DFT results

compound; symmetry; case; functional; result
orthorhombic V₄WOs; Cmmm; -; DFT-HSE06; density of states within about 0.2 eV of the Fermi level 0.385 states/eV per atom
tetragonal BaCaMg; I4mm; (110) in-plane biaxial strain of +2%; MS1; "density of states within about 0.2 eV of the Fermi level 1.112 states/eV per atom; mean Fermi velocity 3.243 10⁵ m/s; energy relative to the unstrained cell 3.244 meV/atom; mean in-plane stress, positive in tension 0.682 GPa"
tetragonal PdCuAl₂; P4/mmm; -; DFT-r2SCAN; "density of states within about 0.2 eV of the Fermi level 0.200 states/eV per atom; mean Fermi velocity 11.42 10⁵ m/s"
MoRu2Ni; P-6m2; at 6 GPa; HSEsol; "density of states within about 0.2 eV of the Fermi level 0.877 states/eV per atom; mean Fermi velocity 4.041 10⁵ m/s"
tetragonal HfPtPdCu; I-4m2; (001) in-plane biaxial strain of +2.4%; r2SCAN+SOC; "density of states within about 0.2 eV of the Fermi level 0.371 states/eV per atom; mean Fermi velocity 5.567 10⁵ m/s; mean in-plane stress, positive in tension 4.680 GPa"
orthorhombic BaAgZn₂Ga; Imm2; under 2 GPa; r2SCAN+SOC; density of states within about 0.2 eV of the Fermi level 0.416 states/eV per atom
orthorhombic ScSi₂; Cmcm; -; DFT (LDA); density of states within about 0.2 eV of the Fermi level 0.362 states/eV per atom
trigonal GeSiC; P3m1; -1% axial strain in the [0001] direction; mBEEF; density of states within about 0.2 eV of the Fermi level 0.169 states/eV per atom
monoclinic SrRu₂S₄O₂; C2; (001) in-plane biaxial strain of +1%; DFT-r2SCAN; "density of states within about 0.2 eV of the Fermi level 0.463 states/eV per atom; energy relative to the unstrained cell 1.945 meV/atom; mean in-plane stress, positive in tension 1.683 GPa"
rhombohedral Ba₂AgCu; R3m; (11-20) in-plane biaxial strain of -3%; DFT (LDA); "density of states within about 0.2 eV of the Fermi level 0.535 states/eV per atom; mean Fermi velocity 4.397 10⁵ m/s; energy relative to the unstrained cell 7.349 meV/atom; mean in-plane stress, positive in tension -1.149 GPa"
rhombohedral In₃P₂; R-3m; -; DFT-PBEsol; density of states within about 0.2 eV of the Fermi level 0.258 states/eV per atom
orthorhombic V₂Nb₂CN₃; Amm2; -; DFT-PBEsol; "density of states within about 0.2 eV of the Fermi level 0.510 states/eV per atom; shear modulus (Hill average) 205.0 GPa; Young's modulus (Hill average) 508.4 GPa; Poisson's ratio (Hill average) 0.240; longitudinal speed of sound in a polycrystal 9.045 km/s; transverse speed of sound in a polycrystal 5.291 km/s"